Task: estimate the DFT (r2SCAN) result for PtRhSn2Zn3 [No. 194].
Answer: bulk modulus B 125 GPa

Task: estimate the derived from Berry phases for the Born charges (r2SCAN+U) result for O3Rb2V [No. 64].
Answer: largest principal Born effective charge of V 3.54 e

Task: estimate the r2SCAN+rVV10 result for the (11-1) surface of Cu2In2TeS3 [C2].
Answer: surface energy σ 0.57 J/m²

Q: What does hybrid DFT (HSE06) give for tantalum borate [No. 141]?
A: The computed direct band gap is 5.25 eV.

Q: What does hybrid DFT (HSE06) give for CsSe4Sm [No. 125]?
A: The highest zone-centre vibrational wavenumber from HSE06, excluding the LO shift is 275 cm⁻¹, the dS/dΩ of the strongest Raman line with ω > 50 cm⁻¹ (HSE06) is 4036.7 10⁻⁹ per cm and steradian, the sum of HSE06 scattering efficiencies of all Raman peaks above 50 cm⁻¹ excluding longitudinal optical phonons is 6566.1 10⁻⁹ per cm and steradian, the strongest-peak-to-total Raman area ratio A_peak/A_total (HSE06) is 61 % and the position of the strongest Raman peak (HSE06) is 267 cm⁻¹.

Task: estimate the r2SCAN+U result for CaNiAs2O7 [P-1].
Answer: average volume per atom 12.0 Å³/atom

Q: What does r2SCAN+U give for BaF2FeO4P [No. 14]?
A: The ΔEf is -2.92 eV atom⁻¹.

Q: What does an independent-particle absorption spectrum (r2SCAN, shifted to HSE06's gap) give for As2BaGa2 [No. 14]?
A: The computed energy of the absorption threshold above the fundamental gap is 0.21 eV, the 589 nm birefringence is 0.707 and the 589 nm refractive index is 4.54.

Q: What does DFT (r2SCAN) give for Ag2In2S5Zn [No. 8]?
A: The lattice contribution to the thermal conductivity along a at 300 K (Boltzmann transport, r2SCAN functional) is 1.22 W/m-K, the κph(300 K) parallel to b from the Peierls–Boltzmann equation at the r²SCAN level is 1.85 W/m-K, the lattice thermal conductivity along the c axis at 300 K (BTE, r2SCAN) is 1.01 W/m-K, the cutoff MFP giving half of the total lattice thermal conductivity at 300 K by the BTE with the r2SCAN meta-GGA is 18.3 nm, the lattice contribution to the thermal conductivity at 300 K (directional average, single isotope per element, r2SCAN + BTE) is 1.38 W/m-K and the fractional four-phonon contribution to the inverse lifetime of heat-carrying phonons at 300 K from Boltzmann transport theory at the r2SCAN level is 31.5 %.

Q: What does hybrid DFT (HSE06) give for Pb2PtO6 [P42/mnm] (temperature: 300)?
A: The phonon thermal conductivity along c at 300 K from Boltzmann transport calculations with the HSE06 hybrid functional is 11.06 W/m-K and the increase in lattice thermal conductivity on isotopic purification at 300 K (HSE06) is 0.22 %.

Q: What does rev-vdW-DF2 give for Br2SSc2 [No. 166]?
A: The average volume per atom is 22.6 Å³/atom.

Q: What does DFT (r2SCAN) give for GeHLa [No. 63]?
A: The modulus of rigidity (G) is 45 GPa and the Young's modulus E is 112 GPa.

Task: estimate the r2SCAN+rVV10 result for zincblende cadmium(II) sulfide (temperature: 300).
Answer: lattice thermal conductivity along the c axis at 300 K (BTE, r2SCAN) 12.70 W/m-K
In experiments on CdS (P63mc), the thermal conductivity is 20 W/(m K) (along c, 300 K).

Task: estimate the r2SCANh result for B2Ga2O7Sr [No. 63].
Answer: computed bandgap energy 5.82 eV

Q: What does Meep, on r2SCAN give for CuNi6Ti [No. 123]?
A: The extinction ratio of the wire grid at 193 nm is 11.7 dB and the WGP transmittance at 193 nm is 26 %.

Q: What does DFT (r2SCAN) give for Mn2Pd7Sn3 [No. 139]?
A: The crystal density is 10.32 g/cc, the energy relative to competing phases is 19 meV/atom, the cohesive energy (E_coh) is 4.26 eV atom⁻¹ and the DOS(EF) is 0.38 per eV per atom.

Q: What does r2SCAN+rVV10 give for Ba2La2Se5 [No. 64]?
A: The crystal density is 5.79 g/cc, the energy relative to competing phases is 6 meV/atom and the cohesive energy (E_coh) is 5.32 eV atom⁻¹.

Task: estimate the DFT (r2SCAN) result for BiLa2O5 [No. 14].
Answer: width of the hyperbolic energy window 0.28 eV, C* 3, L* colour parameter 46, CIELAB a* -2, b* value 2 and total solar absorptance of a smooth, flat surface 81 %

Q: What does DFT (r2SCAN) give for CuHg2InSe4 [No. 8]?
A: The cutoff MFP giving half of the total lattice thermal conductivity at 300 K by the BTE with the r2SCAN meta-GGA is 6.3 nm and the fractional four-phonon contribution to the inverse lifetime of heat-carrying phonons at 300 K from Boltzmann transport theory at the r2SCAN level is 33.9 %.

Q: What does DFT (r2SCAN) give for In2TeS4 [I4/m]?
A: The r2SCAN electronic dielectric constant is 7.31.

Q: What does Boltzmann equation in r2SCAN+rVV10, with S's mass set to 79 give for ordered Cd0.5Zn0.5S [No. 115] (temperature: 300, mass of: S, mass: 79.0)?
A: The average lattice thermal conductivity at 300 K (BTE, r2SCAN) with the atomic mass of one element changed is 9.11 W/m-K, the lattice thermal conductivity along the most conductive direction at 300 K (BTE, r2SCAN, atomic mass of one element changed) is 9.55 W/m-K, the minimum over directions of the lattice thermal conductivity κl at 300 K from r2SCAN Boltzmann transport with mass substitution on one element is 8.24 W/m-K, the ratio of maximum to minimum directional lattice thermal conductivity at 300 K from the Boltzmann transport equation with r2SCAN and an altered atomic mass for one element is 1.16, the orientationally averaged lattice thermal conductivity κl at 300 K with monoisotopic elements and mass substitution on one species (Peierls–Boltzmann equation, r2SCAN) is 9.30 W/m-K and the mean relative phonon linewidth at 300 K (BTE, r2SCAN, one element's mass changed) is 1.40 %.

Q: What does Boltzmann equation in the hybrid HSE06 give for BCaO4Sc [No. 62] (temperature: 300)?
A: The HSE06-BTE ⟨κl⟩ at 300 K is 3.17 W/m-K, the lowest principal lattice thermal conductivity (LTC) at 300 K from an HSE06 phonon BTE calculation is 2.42 W/m-K, the κL,max/κL,min at 300 K (HSE06, BTE) is 1.72, the average phonon linewidth-to-frequency ratio at 300 K from the Boltzmann transport equation with HSE06 is 4.73 % and the proportion of lattice thermal conductivity due to interband phonon tunnelling at 300 K (Boltzmann transport, HSE06) is 21.53 %.

Task: estimate the DFT (PBEsol) result for Co2In9Sr [No. 191].
Answer: crystal density 7.57 g/cc, energy relative to competing phases 18 meV/atom and DOS(EF) 0.32 per eV per atom

Task: estimate the r2SCANh result for LiCaGaN2 [P21/c].
Answer: ΔEf -0.87 eV atom⁻¹